Computed values

[ωB97X-D3(BJ)] MoO2Cl2 + Zn(C2H5)2 → MoO2(C2H5)Cl + Zn(C2H5)Cl TS (ligand exchange, gas phase), singlet path: Mo-Cl distance (breaking bond) = 2.29 Å, Mayer bond order (MBO) of the Mo–Cl bond being broken = 0.96, Zn-C distance (breaking bond) = 1.99 Å, Mayer bond order (MBO) of the Zn–C bond being broken = 0.86, r_Mo–C (forming bond) = 2.97 Å, MBO(Mo···C) for the bond being formed = 0.18
[B2GP-PLYP-D3(BJ)//ωB97X-D3(BJ)] dissociative (e,2e) reaction of gas-phase AlH(NH2)2 leading to neutral Al(NH2)2 and the H⁺ ion (remark: not checked against measurements): thermochemical threshold at 0 K = 17.22 eV
[rev-vdW-DF2] CH3Cl* on Si-terminated PtSi(011) (setting with b < a < c) (remark: this method missed its lab check): adsorption energy (negative values indicate binding) = -0.33 eV, ΔE_form with CH4, HCl and H2 gases as the energy reference = 0.51 eV
[PBEsol + Boltzmann transport with a constant mean free path] NiAs-type NbS (P63/mmc), r2SCAN structure (remark: the same calculation in r2SCAN missed its lab check; the lattice has imaginary phonons at 295 K in one or more functionals): ordinary Hall effect (OHE) coefficient in a weak a-axis magnetic field at 295 K (negative for electrons) = -1.69 ×10⁻¹⁰ m³/C, ordinary part of the weak-field Hall coefficient at 295 K for H//c (R_H < 0 if electron-like) = -0.368 ×10⁻¹⁰ m³/C, ordinary ⟨R_H⟩ (295 K, B → 0, orientation average) = -1.25 ×10⁻¹⁰ m³/C
[r2SCAN ΔSCF on r2SCAN+rVV10 geometries] Al(111) (clean surface), O atom (bonded to 3 Al of the surface; one of 2 alike) of reacted O2 (split into 2 × O (on Al)), coverage 0.91 per nm² (remark: not checked against measurements; other products may be lower): XPS chemical shift of O 1s vs. O bonded to 2 H in H2O(g) (adsorbate-free surface work function added) = -4.83 eV, O 1s BE shift due to initial-state effects, relative to O with bonds to 2 H in H2O vapor, with the adsorbate-free surface's WF added = 0.28 eV, screening contribution ΔE_scr to the O 1s XPS shift from O with 2 H nearest neighbours in H2O vapour, after adding the surface's pre-adsorption work function = -5.11 eV
[PBEsol ΔSCF on r2SCAN+rVV10 geometries] pristine CoSi2(111) terminated by a complete Si–Co–Si triple layer, N atom (bonded to N, and to Co of the surface) of intact adsorbed N2, coverage 0.91 per nm² (remark: its lab check passed, but had no case like this): N 1s core-level binding energy (CLBE, Fermi-level reference, aligned to one measured peak) = 400.47 eV
[PBEsol on HSE06 geometries] 4H-SiC (#186), V_C-P_C pair, 4H polytype, charge +2, spin 1/2, on the quasi-cubic site of C and the quasi-cubic site of C, about C1 symmetry, nucleus: Si with 3 C at 1.87 to 1.91 Å and 1 Si at 2.63 Å, 3.31 Å from the atom with the most spin (remark: the isotropic part lacks core polarization): ²⁹Si isotropic hf coupling (A_xx + A_yy + A_zz)/3 = -33.5 MHz, anisotropic ²⁹Si hyperfine constant b (A∥ = a + 2b) = -7.78 MHz
[r2SCAN+rVV10] bare Ru(0001), N atom (bonded to 2 C and Mo) of intact adsorbed Mo(NMe2)4, coverage 0.99 per nm²: minimum N–C bond length = 1.44 Å, d_max(N–C) = 1.45 Å, N-Mo bond distance = 2.08 Å, height h above the top non-H atom of the adsorbate-free slab = 4.3 Å
[r2SCAN] beta-Si3N4 (#176), Au_i, in its lowest form at each charge (remark: not checked against measurements): (0/-1) defect level above the top of the valence band = 2.71 eV, pressure derivative of the (0/-1) level position above the valence-band maximum = 0 meV/GPa, pressure derivative of the (0/-1) level depth below the conduction-band minimum = 14 meV/GPa
[PBEsol] OH-terminated α-cristobalite SiO2(101) with 4.9 single Si-OH groups per nm², band of the antisymmetric C-H stretch of CH3 bonded to O (6 modes per cell) at the reacting site after the step O-H* + Hf(OMe)4 → O-Hf(OMe)3* + MeOH, 1.6 nm² cell (remark: not checked against measurements; the product may have lower forms; rough, from few k-points): per-cell infrared absorption intensity summed over x and y in the surface plane = 110 km/mol
[HSE06] FeSi-type RuSi, As_i (remark: an unsure finite-size correction; not converged with the cell's size; a lower state may be missing; spin-orbit coupling matters here, and is left out; a less sure level; the guest may have taken a host atom's site; this method missed its lab check): (+1/0) defect level above the top of the valence band = 0.44 eV, (+1/0) defect level below the bottom of the conduction band = 0.31 eV
[optB88-vdW//r2SCAN+rVV10] H-passivated Si(100)-2×1 with each dimer atom bonded to one H, reaction Si-H* + BuPO3H2 → Si-O2P(OH)Bu* + H2 (BuPO3H2 = butylphosphonic acid), 1.18 nm² cell (remark: not checked against measurements): ΔE, separated reactants → adsorbed products = -1.27 eV, net reaction energy with reactants and products at infinite separation = -1.19 eV, energy cost of desorbing the volatile by-product = 0.08 eV
[r2SCAN+rVV10] Hf precursor TDMAH adsorbed on a bare (0001)-oriented Ti substrate, coverage 0.84 per nm², intact (remark: this method missed its lab check; may include a change of the slab's magnetic state; the slab's magnetism is unchecked; the slab's magnetism is probably much exaggerated; at best metastable, as a reacted form is lower in r2SCAN+rVV10): E_ads (negative for stable adsorption) = -3.14 eV
[RPBE on rescaled r2SCAN geometries] TaAs (I41md), free-standing 0.8 nm diameter [110] nanowire, 14 atoms per repeat, as Ta7As7 (remark: not checked against measurements; partly reconstructed from the ideal cut): energy per atom relative to the bulk crystal at 0 K = 0.476 eV per atom, effective surface energy γ_eff at 0 K (excess energy per nominal area) = 0.86 J m⁻²
[ωB97M-V/SMD//B3LYP-D4 with 12 explicit outer waters] ligand substitution in aqueous medium ([Ti(OH)4(H2O)2] + C6H9NO6 ⇄ [Ti(C6H6NO6)(OH)(H2O)] + 4 H2O), ligand, in any protonation state: nitrilotriacetate (remark: not checked against measurements, and ωB97M-V/SMD's mean absolute error on binding constants is 1.8 log units; a structure keeps a stray imaginary mode): log10(K_eq) at T = 25 °C = 15.0, Δ_rG° at 25 °C = -85.7 kJ/mol
[LAK on r2SCAN geometries] a-InGaZnO4 obtained at a quenching rate of 270 K ps⁻¹, Zn atom (bonded to 4 O at 1.88 to 2.09 Å), defect-free, quenched sample 2 (remark: such values missed their lab check; a learned potential made the glass): ⁶⁷Zn quadrupole coupling C_Q (eQV_zz/h) = -27.9 MHz
[r2SCAN with semicore states] amorphous In-Ga-Zn-O (In:Ga:Zn = 1:2:1), O atom (bonded to 2 Ga and 1 Zn at 1.87 to 2.01 Å), defect-free, quenched sample 1 (remark: such values missed their lab check; a learned potential made the glass): nuclear quadrupole coupling constant C_Q of ¹⁷O = 4.27 MHz
[HSE06] Al2O3 on 4H-SiC(0001), Al atom (bonded to 4 O at 1.76 to 1.80 Å; 4.5 Å into the amorphous Al2O3 from the interface at the Si face (0001) of 4H-SiC) in a stack (remark: one small model of the interface): ground-state IAO charge of Al = 1.32 e
[optB88-vdW//rev-vdW-DF2] reaction NbH(Cp)* → NbH* + (Cp)* on Si-terminated NbSi2(10-12) (remark: the same calculation in rev-vdW-DF2 missed its lab check; no saddle, and the path may rise further): maximum energy along the proposed reaction path, relative to the adsorbed reactant = 2.57 eV
[BEEF-vdW on rescaled rev-vdW-DF2 geometries] one Si dopant at a first-layer Ir lattice site of the Ir(111) slab (remark: the same calculation in rev-vdW-DF2 missed its lab check on pure metals): substitution energy of Si for Ir relative to bulk Si and bulk Ir = -0.98 eV, energy change on moving the impurity to this site from an equivalent site 4.4 Å below the surface = -0.74 eV
[LDA on rescaled PBEsol geometries] Mo (Im-3m), (533) surface, unreconstructed, vicinal to (211) (remark: not checked against measurements): E_vac − E_F = 4.32 eV [experimental value: Mo (Im-3m): work function 4.37 eV (polycrystal, industrial wire)]
[r2SCAN] amorphous In-Ga-Zn-O (In:Ga:Zn = 1:1:4), In atom (with a share of the trapped electrons; neighbours O at 2.14, 2.15, 2.30 and 2.46 Å; nearest metal In at 2.79 Å; 4.9 Å from the defect) at interstitial H (charge -1; as a hydroxyl; nearest metals In at 2.5 Å, Zn at 2.7 Å, Zn at 2.7 Å, Zn at 2.7 Å and Zn at 2.7 Å) (remark: a learned potential made the glass; metals trap two of the electrons, and in HSE06 such forms are almost never as stable as charge +1; includes a lasting rearrangement of the glass): defect-induced increase in the s-electron population of the atom's sphere = 0.17
[PBEsol on rescaled r2SCAN geometries] CuAl2 (I4/mcm), Ti-H pair (Ti on Al's site and interstitial H), θ phase structure, 96-site supercell, 1.83 Å apart, sharing 3 host neighbours, H beside 3 Al (remark: not checked against measurements; the interaction reaches far, so further shells and periodic images may matter): binding energy (positive for attraction) = 0.239 eV
[r2SCAN] zinc blende AlN with Ca on 25% of the cation sites and Si on 25% of the cation sites, stress-free, one quasi-random Al24Ca12Si12N48 cell (remark: not checked against measurements): lattice constant a = 4.529 Å